DFT results

Al$_{2}$CuAg (P4mm, tetragonal), +1.5% uniaxial strain along [100]
functional: PET-OMat-S (machine-learned potential)
energy difference ΔE with respect to the unstrained lattice: 1.072 meV/atom
uniaxial stress σ (positive in tension): 1.398 GPa

Ti$_{2}$ZrBa$_{3}$O$_{9}$ (P4mm, tetragonal), +3% uniaxial strain along [100], other dimensions held
functional: rigid-ion Morse (force field)
remark: doubtful
energy difference ΔE with respect to the unstrained lattice: 9.647 meV/atom
uniaxial stress σ (positive in tension): 7.195 GPa

ordered W$_{0.5}$Mo$_{0.5}$O$_{3}$ (P4mm, tetragonal), +1.6% uniaxial strain along [100]
functional: MACE-MPA-0 (machine-learned potential)
energy difference ΔE with respect to the unstrained lattice: 2.129 meV/atom
uniaxial stress σ (positive in tension): 2.957 GPa

ordered W$_{0.875}$Mo$_{0.125}$ (P-4m2, tetragonal), +1.6% uniaxial strain along [001]
functional: PET-OMAD-S (machine-learned potential)
energy difference ΔE with respect to the unstrained lattice: 5.463 meV/atom
uniaxial stress σ (positive in tension): 6.753 GPa

In$_{5}$PAs$_{2}$Sb$_{2}$ (R3m, rhombohedral), -1.5% biaxial strain in the (0001) plane
functional: DFT-PBE
energy difference ΔE with respect to the unstrained lattice: 4.248 meV/atom
average in-plane stress (σ$_{xx}$ + σ$_{yy}$)/2 (tensile > 0): -1.466 GPa

Ge$_{2}$Bi$_{2}$Te$_{5}$ (Cm, monoclinic), +1% biaxial strain in the (100) plane
functional: DFT-PBE
energy difference ΔE with respect to the unstrained lattice: 1.622 meV/atom
average in-plane stress (σ$_{xx}$ + σ$_{yy}$)/2 (tensile > 0): 0.771 GPa

layered hexagonal aluminum nitride (P6$_{3}$/mmc, hexagonal), +2.4% uniaxial strain along [0001]
functional: DFT-PBE
energy difference ΔE with respect to the unstrained lattice: 3.239 meV/atom
uniaxial stress σ (positive in tension): 4.276 GPa

HfGeO4 (Cmmm), +1.5% biaxial strain in the (001) plane
functional: DFT-PBE
energy difference ΔE with respect to the unstrained lattice: 5.469 meV/atom
average in-plane stress (σ$_{xx}$ + σ$_{yy}$)/2 (tensile > 0): 5.014 GPa

2H-aluminium phosphide, +1% uniaxial strain along [1-100]
functional: GFN1-xTB (tight binding)
energy difference ΔE with respect to the unstrained lattice: 0.674 meV/atom
uniaxial stress σ (positive in tension): 1.003 GPa

ordered Mg$_{0.5}$Zn$_{0.5}$ (P6$_{3}$/mmc, hexagonal), +2% biaxial strain in the (0001) plane
functional: DFT-PBEsol
remark: doubtful
energy difference ΔE with respect to the unstrained lattice: 4.386 meV/atom

H2MnFeO4 (Pmc21), -1% uniaxial strain along [010]
functional: PET-OMat-S (machine-learned potential)
energy difference ΔE with respect to the unstrained lattice: 0.370 meV/atom
uniaxial stress σ (positive in tension): -1.297 GPa

Zr$_{2}$HfSr$_{3}$O$_{9}$ (P4/mmm, tetragonal), +2% uniaxial strain along [001]
functional: PET-OMat-S (machine-learned potential)
energy difference ΔE with respect to the unstrained lattice: 4.820 meV/atom
uniaxial stress σ (positive in tension): 5.210 GPa

Ta$_{2}$CuAgO$_{6}$ (R32, rhombohedral), +1% uniaxial strain along [0001]
functional: DFT-HSE06
remark: doubtful: it includes the strain energy of another functional's geometry
energy difference ΔE with respect to the unstrained lattice: 1.962 meV/atom

ordered SnS$_{0.5}$Se$_{0.5}$ (Pmm2, orthorhombic), +1.5% uniaxial strain along [001]
functional: DFT-PBE
energy difference ΔE with respect to the unstrained lattice: 0.577 meV/atom
uniaxial stress σ (positive in tension): 0.451 GPa

Y3Sc2GaN6 (P3m1), +1.6% biaxial strain in the (11-20) plane, other dimensions held
functional: DFT-PBEsol
energy difference ΔE with respect to the unstrained lattice: 8.338 meV/atom
average in-plane stress (σ$_{xx}$ + σ$_{yy}$)/2 (tensile > 0): 6.426 GPa

Al$_{2}$Sc$_{2}$YN$_{5}$ (R3m, rhombohedral), -1% biaxial strain in the (0001) plane
functional: DFT-PBEsol
energy difference ΔE with respect to the unstrained lattice: 3.476 meV/atom
average in-plane stress (σ$_{xx}$ + σ$_{yy}$)/2 (tensile > 0): -5.109 GPa